Computed values

At the rev-vdW-DF2 level, the RhF6 + AlCl3 → RhF5 + AlCl3F reaction with all species adsorbed on Al/Rh-terminated RhAl(110) (remark: this method missed its lab check; only an estimate, as no saddle converged; the top lies below the separated reactants or products) shows a transition-state energy relative to the separately adsorbed reactants of -1.59 eV.
According to optB88-vdW//rev-vdW-DF2, Ta(NH)F5* + H* → Ta(NH)F4* + HF* on the N-terminated ε-TaN(10-11) surface (remark: the same calculation in rev-vdW-DF2 missed its lab check; freeing the products takes more than this barrier; the barrier may be far too high, as the path may not begin at the reactant's lowest pose; only an estimate, as no saddle converged; a reactant or product has no intact minimum) has a transition-state energy relative to the separately adsorbed reactants of 1.39 eV.
At the optB88-vdW//rev-vdW-DF2 level, the reaction CHCHCHC* + O* → CCHCHC* + OH* on Rh(211) (remark: the same calculation in rev-vdW-DF2 missed its lab check) shows a transition-state energy relative to the separately adsorbed reactants of 1.22 eV.
According to r2SCAN+rVV10//rev-vdW-DF2, the reaction Ru(chd)(CO)3* + O* → Ru(cyclo[CH2CHCHCHCHCH])(CO)3* + OH* on Ru(10-15) (chd: 1,3-cyclohexadiene) (remark: the same calculation in rev-vdW-DF2 missed its lab check; the barrier may be far too high, as the path may not begin at the reactant's lowest pose) has a transition-state energy relative to the separately adsorbed reactants of 1.52 eV.
At the rev-vdW-DF2 level, the reaction TaH3Cp2* + H* → TaH2Cp2* + H2* on Si-terminated TaSi2(10-12) (remark: this method missed its lab check) shows a transition-state energy relative to the separately adsorbed reactants of 0.96 eV.
At the RPBE//rev-vdW-DF2 level, the reaction MoH2(EtCp)2* + O* → MoH2(EtCp)* + cyclo[C(CH2CH3)(O)CHCHCHCH]* on Mo(110) (remark: the saddle is only one stage's, and another may be higher; the barrier may be too low, as DFT didn't follow the whole path; DFT didn't follow the whole path) shows a transition-state energy relative to the separately adsorbed reactants of 2.04 eV.
According to r2SCAN+rVV10//rev-vdW-DF2, the surface reaction Ir(CH2CHCHCH2)* + O* = Ir* + CH2CHCH(CH2)O* on the (111) facet of Ir (remark: the same calculation in rev-vdW-DF2 missed its lab check; the saddle is only one stage's, and another may be higher; a much lower path may exist; DFT didn't follow the whole path) has a transition-state energy relative to the separately adsorbed reactants of 2.13 eV.
At the RPBE//rev-vdW-DF2 level, the reaction NiCp(NO)* + O* → Ni(cyclo[CCHCHCHCH])(NO)* + OH* on Ni(111) shows a transition-state energy relative to the separately adsorbed reactants of 1.44 eV.
According to RPBE//rev-vdW-DF2, the step Ti(CH3)I3* + H* → TiI3* + CH4* on the Al-terminated γ-TiAl(110) surface has a transition-state energy relative to the separately adsorbed reactants of 1.51 eV.
At the r2SCAN+rVV10//rev-vdW-DF2 level, the reaction Mo((CH3)3CNH)(NH)* + H* → Mo(NH)* + (CH3)3CNH2* on Mo/N-terminated β-Mo2N(001) (remark: the same calculation in rev-vdW-DF2 missed its lab check; only an estimate, as no saddle converged) shows a transition-state energy relative to the separately adsorbed reactants of 2.34 eV.
According to rev-vdW-DF2, the reaction NH3* + Cl* → NH2* + HCl* on Cu(111) (remark: this method missed its lab check; the top lies below the separated reactants or products) has a transition-state energy relative to the separately adsorbed reactants of 1.63 eV.
According to rev-vdW-DF2, the reaction of adsorbed CoCl2 with adsorbed BH2 to form adsorbed CoCl and BH2Cl on Co(0001) (remark: this method missed its lab check; the saddle is only one stage's, and another may be higher; DFT didn't follow the whole path) has a transition-state energy relative to the separately adsorbed reactants of 0.52 eV.
At the RPBE//rev-vdW-DF2 level, Si3H8(a) + Br(a) → SiH3SiH2SiH2(a) + HBr(a) on NbSi2(10-12) (Si-terminated) (remark: only an estimate, as no saddle converged) shows a transition-state energy relative to the separately adsorbed reactants of 1.50 eV.
At the optB88-vdW//rev-vdW-DF2 level, the WOF4 + Al → WOF3 + AlF reaction with all species adsorbed on W(110) (remark: the same calculation in rev-vdW-DF2 missed its lab check; the path may rise further; only an estimate, as no saddle converged) shows a transition-state energy relative to the separately adsorbed reactants of 0.01 eV.
According to r2SCAN+rVV10//rev-vdW-DF2, the reaction SiN(CH3)2* + H* → HN(CH3)2* + Si* on Si-terminated Mo3Si(110) (remark: the same calculation in rev-vdW-DF2 missed its lab check) has a transition-state energy relative to the separately adsorbed reactants of 1.29 eV.
At the r2SCAN+rVV10//rev-vdW-DF2 level, the reaction of adsorbed HI with adsorbed O to give adsorbed OH and adsorbed I on Si-terminated PtSi(011) (lattice constants b < a < c) (remark: the same calculation in rev-vdW-DF2 missed its lab check; the surface itself rearranges; the top lies below the separated reactants or products) shows a transition-state energy relative to the separately adsorbed reactants of -0.02 eV.